Crystal & Symmetry & System & Theory & Remark & Result \\
\hline
SnMnSe$_{4}$ & P2/m & two-dimensional crystal, 3 layers & TASK & - & density of states within about 0.2 eV of the Fermi energy 0.136 states/eV per atom; spin polarization ratio near the Fermi energy 89.62 %; highest spin moment of any atom 3.751 μB \\
SrPd2Sb2 & - & (100) film, about 14 Å thick, with Ni for the outermost Pd & HSE06 & - & density of states within about 0.2 eV of the Fermi energy 0.379 states/eV per atom \\
AlRu$_{3}$NbTi & Amm2 & (010) surface, 8.6 Å film & vdW-DF-cx & - & density of states within about 0.2 eV of the Fermi energy 0.716 states/eV per atom \\
Rh$_{2}$ZrSc & Fm-3m & - & PBEsol & - & density of states within about 0.2 eV of the Fermi energy 0.775 states/eV per atom; Fermi velocity averaged over the Fermi surface 4.182 10⁵ m/s \\
AgMg$_{2}$BaSi & I4mm & - & HSEsol & - & density of states within about 0.2 eV of the Fermi energy 0.376 states/eV per atom \\
FeCo3Ni8 & P-31m & (10-10) surface, 7.4 Å film & PBEsol & - & density of states within about 0.2 eV of the Fermi energy 1.316 states/eV per atom; spin polarization ratio near the Fermi energy -77.37 %; highest spin moment of any atom 2.721 μB \\
RhNb$_{2}$S$_{6}$ & C2/m & - & LDA & - & density of states within about 0.2 eV of the Fermi energy 0.329 states/eV per atom \\
Nb$_{3}$Ti$_{2}$N$_{5}$ & C2/m & (001) surface, 19.4 Å film & PBEsol & - & density of states within about 0.2 eV of the Fermi energy 0.382 states/eV per atom \\
AuV$_{6}$ & - & (10-10)-oriented film, about 10 Å thick ({541} on the underlying cubic axes) & PBEsol & - & density of states within about 0.2 eV of the Fermi energy 1.178 states/eV per atom \\
MgZr2 & C2/m & (10-11) surface, 8.2 Å film & r2SCAN+SOC & - & density of states within about 0.2 eV of the Fermi energy 1.181 states/eV per atom \\
NiLaSi$_{2}$ & R-3m & (11-20) surface, 3.9 Å film & PBEsol & - & density of states within about 0.2 eV of the Fermi energy 0.908 states/eV per atom \\
YAu2Ga2 & P4/nmm & (100) surface, 8.5 Å film & r2SCAN+SOC & doubtful: the cells may differ in a second way, such as a distortion that only some of them made, so their differences needn't come from the stated change & density of states within about 0.2 eV of the Fermi energy 0.393 states/eV per atom \\
Fe$_{2}$Mg & P6$_{3}$/mmc & (10-10) surface, 4.1 Å film & WC & - & density of states within about 0.2 eV of the Fermi energy 1.079 states/eV per atom; spin polarization ratio near the Fermi energy -51.03 %; highest spin moment of any atom 2.874 μB \\
Ir2Sn3 & C2/c & - & r2SCAN+rVV10 & - & density of states within about 0.2 eV of the Fermi energy 0.341 states/eV per atom \\
WPtNi2 & I-4m2 & - & PBEsol & - & density of states within about 0.2 eV of the Fermi energy 0.660 states/eV per atom; Fermi velocity averaged over the Fermi surface 3.128 10⁵ m/s; polycrystalline shear modulus in the Voigt-Reuss-Hill approximation 113.4 GPa; Young's modulus (Voigt–Reuss–Hill average) 301.3 GPa; C$_{11}$ 368.7 GPa; C$_{12}$ 267.7 GPa \\
Hf2Ti2C3N & R-3m & (11-20) surface, 4.7 Å film & r2SCAN & - & density of states within about 0.2 eV of the Fermi energy 0.352 states/eV per atom \\
Sn$_{3}$CuAu$_{2}$ & P6$_{3}$22 & (11-20) surface, 11.1 Å film & r2SCAN+D3(BJ) & - & density of states within about 0.2 eV of the Fermi energy 0.440 states/eV per atom \\
Cu$_{7}$Ag$_{2}$ & Immm & (110) surface, 8.4 Å film & r2SCAN & - & density of states within about 0.2 eV of the Fermi energy 0.281 states/eV per atom \\
Li2IrCl6 (lithium hexachloroiridate(IV)) & R-3, rhombohedral & two-dimensional crystal, 1 layer & rMS-RPBEl & - & density of states within about 0.2 eV of the Fermi energy 0.680 states/eV per atom; spin polarization ratio near the Fermi energy -92.00 %; highest spin moment of any atom 0.622 μB \\
InAu$_{3}$Sb$_{2}$ & I4/mmm & - & SOGGA & - & density of states within about 0.2 eV of the Fermi energy 0.420 states/eV per atom \\
PdAu4In & C2/m & (100) surface, 13.0 Å film & HSE06 & - & density of states within about 0.2 eV of the Fermi energy 0.276 states/eV per atom \\
FeHf$_{4}$Si & P4/mcc & (101) surface, 6.1 Å film & GAM & - & density of states within about 0.2 eV of the Fermi energy 1.138 states/eV per atom \\
Cu$_{5}$Pd$_{6}$Ta & Cmmm & (010) surface, 11.8 Å film & HSE06 & - & density of states within about 0.2 eV of the Fermi energy 0.246 states/eV per atom \\
Cu$_{7}$Ag$_{3}$ & P4/mmm & - & HSE06 & - & density of states within about 0.2 eV of the Fermi energy 0.250 states/eV per atom \\
Y3PdAg2 & P-3m1 & (11-20) surface, 10.0 Å film & r2SCAN+SOC & - & density of states within about 0.2 eV of the Fermi energy 0.801 states/eV per atom \\
Zn$_{2}$Ir$_{3}$Y$_{3}$Mg & Amm2 & (010) surface, 18.3 Å film & SG4 & - & density of states within about 0.2 eV of the Fermi energy 0.438 states/eV per atom \\
Y$_{6}$AsN$_{2}$S$_{2}$ & C2/m & (110) surface, 5.3 Å film & LDA & - & density of states within about 0.2 eV of the Fermi energy 0.922 states/eV per atom \\
BaVN3 & Cmcm & (100) surface, 4.2 Å film & r2SCAN & doubtful: the average over energy may be far from the value at the Fermi level itself, and can even change the other way & density of states within about 0.2 eV of the Fermi energy 0.246 states/eV per atom \\
NiCaSiGe$_{2}$ & I4mm & (100) surface, 4.2 Å film & LDA & - & density of states within about 0.2 eV of the Fermi energy 0.703 states/eV per atom \\
CrAgTe$_{2}$ & R-3m & (10-10) surface, 4.5 Å film & MS1 & - & density of states within about 0.2 eV of the Fermi energy 0.338 states/eV per atom; spin polarization ratio near the Fermi energy 67.70 %; highest spin moment of any atom 4.044 μB \\
Cu$_{4}$Pt$_{3}$ & I4/mmm & - & HSEsol & - & density of states within about 0.2 eV of the Fermi energy 0.339 states/eV per atom \\
Pt$_{2}$Co & I4$_{1}$/amd & (001) surface, 11.4 Å film & HSE06 & - & density of states within about 0.2 eV of the Fermi energy 0.427 states/eV per atom; spin polarization ratio near the Fermi energy -1.59 %; highest spin moment of any atom 2.678 μB \\